First-principles data

Pd$_{3}$TeO$_{6}$ (C2/m) was studied in DFT (r2SCAN), where its calculated energy band gap equals 0.54 eV.
Within r²SCAN+U, SrSeF (C2/m) is found to have a calculated energy band gap of 0.00 eV.
Within hybrid DFT (HSE06), La$_{4}$In$_{2}$O$_{9}$ (P2$_{1}$/c) is found to have a calculated energy band gap of 4.04 eV.
Ba$_{2}$Al$_{6}$SnTe$_{12}$ (C2) was studied in hybrid DFT (HSE06), where its calculated energy band gap equals 2.34 eV.
Within DFT (r2SCAN), Ba3WN4 (I-43m) is found to have a calculated energy band gap of 2.22 eV.
TlAg$_{2}$Ga$_{3}$Al$_{4}$S$_{12}$ (P2$_{1}$) was studied in hybrid DFT (HSE06), where its calculated energy band gap equals 3.60 eV.
Within hybrid DFT (HSE06), Ga$_{3}$OBr$_{5}$ (P$\bar{1}$) is found to have a calculated energy band gap of 4.12 eV.
SiP$_{6}$SeCl$_{2}$ (P2$_{1}$/c) was studied in r²SCAN+rVV10, where its calculated energy band gap equals 0.44 eV.
Zr$_{2}$Al$_{5}$Si (P4/mmm) was studied in DFT (r2SCAN), where its calculated energy band gap equals 0.00 eV.
Na$_{2}$MgSiS$_{4}$ (I$\bar{4}$2m) was studied in hybrid DFT (HSE06), where its calculated energy band gap equals 4.29 eV.
Within evGW0, SrCd$_{2}$As$_{2}$ (P$\bar{3}$m1) is found to have a calculated energy band gap of 1.04 eV.
Within hybrid DFT (HSE06), Cs$_{2}$LiAlCl$_{6}$ (P$\bar{3}$m1) is found to have a calculated energy band gap of 6.24 eV.